DFT results

LiLa2Rh (Fm-3m) was studied in linear response in PBEsol, where its total EPC strength equals 1.38.

rhombohedral Ca$_{2}$Rh$_{3}$Sb (R$\bar{3}$m) was studied in linear response in PBEsol, where its total EPC strength equals 0.38.

Within linear response in PBEsol, orthorhombic HfTiMoB$_{2}$ (Amm2) is found to have a total EPC strength of 0.45.

Within linear response in PBEsol, LaCuGa3 (I4mm) is found to have a total EPC strength of 0.36.

SrPdP (P-6m2) was studied in linear response in PBEsol, where its total EPC strength equals 0.44.

tetragonal Tc$_{2}$BeSi$_{2}$ (I4/mmm) was studied in linear response in PBEsol, where its total EPC strength equals 1.64.

Within linear response in PBEsol, tetragonal ZrNb$_{2}$ (I4/mmm) is found to have a total EPC strength of 1.39.

Within linear response in PBEsol, cubic NaMgPdH$_{6}$ (F$\bar{4}$3m) is found to have a total EPC strength of 1.91.

trigonal LiCoNbSe$_{4}$ (P3m1) was studied in linear response in PBEsol, where its total EPC strength equals 0.93.

Within linear response in r2SCAN, tetragonal LaIrSi$_{2}$P (I4mm) is found to have a total EPC strength of 0.53.

Within linear response in PBEsol, tetragonal Zr$_{2}$Nb$_{5}$ (I4/mmm) is found to have a total EPC strength of 1.42.

Within linear response in PBEsol, tetragonal KRh$_{2}$P$_{2}$ (I4/mmm) is found to have a total EPC strength of 0.23.

RbAgPb3 (I4mm) was studied in linear response in PBEsol, where its total EPC strength equals 0.62.

Within linear response in PBEsol, cubic ThRuBi (F$\bar{4}$3m) is found to have a total EPC strength of 1.92.

Within linear response in r2SCAN, δ-AuSn (P6$_{3}$/mmc) is found to have a total EPC strength of 0.55.

Within linear response in PBEsol, LiCaAl4 (R-3m) is found to have a total EPC strength of 0.53.

Within linear response in PBEsol, cubic CuSe (copper monoselenide) (F$\bar{4}$3m) is found to have a total EPC strength of 0.62.

Within linear response in PBEsol, Li2AgB (P-3m1) is found to have a total EPC strength of 0.33.

Within linear response in PBEsol, rocksalt zirconium mononitride is found to have a total EPC strength of 0.68. Experiment gives it an electron–phonon coupling constant of 0.67.

Within linear response in PBEsol, tetragonal Lu$_{2}$Hf$_{2}$TaAg$_{3}$ (P4/mmm) is found to have a total EPC strength of 0.67.

half-Heusler MgNiSb was studied in linear response in PBEsol, where its total EPC strength equals 0.26.

Within linear response in PBEsol, trigonal ZnAl$_{2}$ (P$\bar{3}$m1) is found to have a total EPC strength of 0.48.

Within linear response in PBEsol, cubic Pd$_{2}$AlSi (Fm$\bar{3}$m) is found to have a total EPC strength of 0.71.

Within linear response in PBEsol, cubic NaRa (Pm$\bar{3}$m) is found to have a total EPC strength of 0.29.

hexagonal Co$_{2}$AsTe$_{2}$ (P6$_{3}$/mmc) was studied in linear response in r2SCAN, where its total EPC strength equals 0.44.

rhombohedral Zr$_{3}$O (R$\bar{3}$c) was studied in linear response in PBEsol, where its total EPC strength equals 0.22.

Within linear response in PBEsol, rock-salt ScBi (Fm-3m) is found to have a total EPC strength of 0.12.

Ra4AuHg2Tl (R-3m) was studied in linear response in PBEsol, where its total EPC strength equals 0.51.

hexagonal Mg$_{6}$AuPb$_{2}$ (P$\bar{6}$2m) was studied in linear response in PBEsol, where its total EPC strength equals 0.39.

hexagonal Li$_{2}$NbAgB$_{4}$ (P$\bar{6}$m2) was studied in linear response in PBEsol, where its total EPC strength equals 0.26.

Within linear response in PBEsol, Ti3AlC2 (P63/mmc) is found to have a total EPC strength of 0.19.

orthorhombic ZrTiN (Cmmm) was studied in linear response in PBEsol, where its total EPC strength equals 0.41.